Calculated properties

| Formula | Symmetry | Case | experimental value | Method | Remark | Result |
|---|---|---|---|---|---|---|
| Y₂Ga₂AlInN₆ | #1 | - | - | r2SCAN | - | orientationally averaged effective hole mass (harmonic average) 1.511 m0 |
| PbCdSe₂ (lead cadmium selenide) | #8 | - | - | MS2 | doubtful | orientationally averaged effective hole mass (harmonic average) 0.365 m0 |
| Sc₂AlN₃ (scandium aluminum nitride) | #12 | - | - | LDA | doubtful: the gap is so narrow that the bands may be inverted | orientationally averaged effective hole mass (harmonic average) 0.402 m0 |
| ordered AlP₀.₅As₀.₅ | #160 | - | - | PBE | - | orientationally averaged effective hole mass (harmonic average) 0.285 m0 |
| Mg3Zn5S8 | Pm | -2% biaxial strain in the (100) plane | - | LDA | - | orientationally averaged effective hole mass (harmonic average) 0.477 m0; E_strained − E_unstrained 6.232 meV per atom; half-trace of the in-plane stress tensor (compression negative) -2.401 GPa |
| hafnium silicate (HfSiO₄) | #65 | P = 3 GPa | - | r2SCAN | - | orientationally averaged effective hole mass (harmonic average) 1.640 m0 |
| SnSSe | - | sheet | - | PBEsol | - | orientationally averaged effective hole mass (harmonic average) 0.341 m0 |
| Zr₂GeSiO₈ | #35 | - | - | PBE | - | orientationally averaged effective hole mass (harmonic average) 2.172 m0 |
| h-boron nitride | #194 | (0001) biaxial strain, ε = -0.5% | - | non-SCC DFTB+LJ (tight binding) | doubtful | orientationally averaged effective hole mass (harmonic average) 0.931 m0 |
| CdZnTe2 | P3m1 | +2% biaxial strain in the (0001) plane | - | GLLB-SC | - | orientationally averaged effective hole mass (harmonic average) 0.231 m0 |
| Sn₂SiGeO₈ | #65 | P = 8 GPa | - | r2SCAN | - | orientationally averaged effective hole mass (harmonic average) 1.364 m0 |
| HfSiN2O | P21 | on the lattice of GeSiN2O | - | PBE | - | orientationally averaged effective hole mass (harmonic average) 1.510 m0 |
| MgO | Fm-3m | - | - | GLLB-SC | - | orientationally averaged effective hole mass (harmonic average) 1.065 m0 |
| Mg₃ZnCd₂S₃Se₃ | #8 | +3% [010] uniaxial strain | - | GLLB-SC | - | orientationally averaged effective hole mass (harmonic average) 0.523 m0 |
| Pb₂HfTiO₆ (lead hafnium titanium oxide) | #123 | - | - | optB86b-vdW | - | orientationally averaged effective hole mass (harmonic average) 0.450 m0 |
| GeHf₃O₈ | #10 | - | - | r2SCAN | - | orientationally averaged effective hole mass (harmonic average) 1.891 m0 |
| Cd₄Se₂STe | #25 | +3% [100] uniaxial strain | - | r²SCAN+D3(BJ) | - | orientationally averaged effective hole mass (harmonic average) 0.267 m0 |
| ScNbO4 | Cmmm | - | - | PBE+rVV10L | - | orientationally averaged effective hole mass (harmonic average) 2.221 m0 |
| Li2SrNb2O7 | Cmcm | -1.5% uniaxial strain along [010], other dimensions held | - | PBEsol | doubtful | orientationally averaged effective hole mass (harmonic average) 2.583 m0 |
| ordered Cd₀.₅Zn₀.₅F₂ | - | atomically thin sheet, uniaxially strained by +3.6% along a shortest lattice vector | - | PW91 | - | orientationally averaged effective hole mass (harmonic average) 3.102 m0 |
| sphalerite zinc selenide | - | (001) plane strained biaxially by +3.6%, remaining dimensions unchanged | unstrained ZnSe (zincblende, F-43m): hole mass 0.6 m_e (300 K) | LDA (VWN) | - | orientationally averaged effective hole mass (harmonic average) 0.166 m0 |
| ordered Mg₀.₅Zn₀.₅O | #156 | - | - | PBEsol | - | orientationally averaged effective hole mass (harmonic average) 0.800 m0 |
| KAuO2 | Cmcm | +1% uniaxial strain along [001] | - | PBE | doubtful | orientationally averaged effective hole mass (harmonic average) 2.335 m0 |
| Si₃CO₈ | #5 | (001) biaxial strain, ε = +1.5% | - | PBEsol | - | orientationally averaged effective hole mass (harmonic average) 2.208 m0; E_strained − E_unstrained 1.616 meV per atom; half-trace of the in-plane stress tensor (compression negative) 1.445 GPa |
| monoclinic tungsten trioxide | #14 | (001) biaxial strain, ε = +1.5% | - | PBE | doubtful | orientationally averaged effective hole mass (harmonic average) 1.753 m0 |
| ordered KCl₀.₅Br₀.₅ | #166 | - | - | LDA | - | orientationally averaged effective hole mass (harmonic average) 1.379 m0 |
| In₈Te₂Se₃S₃ | #6 | - | - | PBEsol+D3(BJ) | - | orientationally averaged effective hole mass (harmonic average) 0.152 m0 |
| InGa₅Se₄S₂ | #8 | (100) plane strained biaxially by +3.6%, remaining dimensions unchanged | - | PBE+D3 | - | orientationally averaged effective hole mass (harmonic average) 0.225 m0 |
| ScGaAl₂O₆ (scandium gallium aluminum oxide) | #146 | - | - | PBEsol | - | orientationally averaged effective hole mass (harmonic average) 1.628 m0 |
| CuAuRe₂O₈ (copper gold rhenium oxide) | #82 | - | - | PBE | doubtful | orientationally averaged effective hole mass (harmonic average) 3.088 m0 |
| Sr₂HgB₂O₆ | #166 | - | - | PBE | doubtful | orientationally averaged effective hole mass (harmonic average) 1.354 m0 |
| Sc₄In₂GaAlN₈ | #8 | +3% [010] uniaxial strain | - | LDA | - | orientationally averaged effective hole mass (harmonic average) 0.562 m0 |